SnSc₂Se (space group R-3m, no. 166) by MACE-MPA-0 (machine-learned potential) (remark: without LO-TO splitting) → highest optical phonon frequency at Γ 193 cm⁻¹
Zr₄Si₂CN (space group P-3m1, no. 164), -0.75% (0001) biaxial strain by r2SCAN (remark: without LO-TO splitting) → highest optical phonon frequency at Γ 564 cm⁻¹
B₃Al₂P₂Sb₃ (space group R3m, no. 160) by PBEsol (remark: without LO-TO splitting) → highest optical phonon frequency at Γ 679 cm⁻¹
ilmenite-type SnZnO₃ (space group R-3, no. 148), +2.4% axial strain in the [0001] direction by rigid-ion Morse (force field) (remark: without LO-TO splitting) → highest optical phonon frequency at Γ 741 cm⁻¹
Na₂KPOS₃ (space group Cm, no. 8) by SevenNet-l3i5 (machine-learned potential) (remark: without LO-TO splitting) → highest optical phonon frequency at Γ 958 cm⁻¹
Ga₄InN₃As₂ (space group R3m, no. 160) by r2SCAN (remark: without LO-TO splitting) → highest optical phonon frequency at Γ 629 cm⁻¹
CuPt₂W (space group P4/mmm, no. 123), +0.75% (100) biaxial strain by HSE06 (remark: without LO-TO splitting) → highest optical phonon frequency at Γ 205 cm⁻¹
Be₄ZnSe₂Te₃ (space group I-4m2, no. 119) by PBEsol (remark: without LO-TO splitting) → highest optical phonon frequency at Γ 541 cm⁻¹
ScAg₂F₅ (space group Immm, no. 71), under 6 GPa by r2SCAN (remark: without LO-TO splitting) → highest optical phonon frequency at Γ 559 cm⁻¹
Al₂Na₅ (space group R-3m, no. 166) by PBEsol (remark: without LO-TO splitting) → highest optical phonon frequency at Γ 275 cm⁻¹
Al₄Ta₂Sc (space group I4/mmm, no. 139) by PBEsol (remark: without LO-TO splitting) → highest optical phonon frequency at Γ 414 cm⁻¹
ZnCd₅SSe₅ (space group R3, no. 146) by PBEsol (remark: without LO-TO splitting) → highest optical phonon frequency at Γ 271 cm⁻¹
TiTa2Sb (space group Ama2) by PET-OMat-S (machine-learned potential) (remark: without LO-TO splitting) → highest optical phonon frequency at Γ 282 cm⁻¹
BeCdSSe (space group Cm, no. 8) by PBEsol (remark: without LO-TO splitting) → highest optical phonon frequency at Γ 522 cm⁻¹
Ge₄Sn₂S₄TeSe (space group Cm, no. 8), -1.5% equibiaxial strain in (001), other strain components zero by r2SCAN (remark: doubtful: it relaxed to a cell whose proportions differ from the given one's by over 8%; without LO-TO splitting) → highest optical phonon frequency at Γ 269 cm⁻¹
PtNO₂F₆ (space group Cmmm, no. 65), under 6 GPa by r²SCAN+D3(BJ) (remark: without LO-TO splitting) → highest optical phonon frequency at Γ 2459 cm⁻¹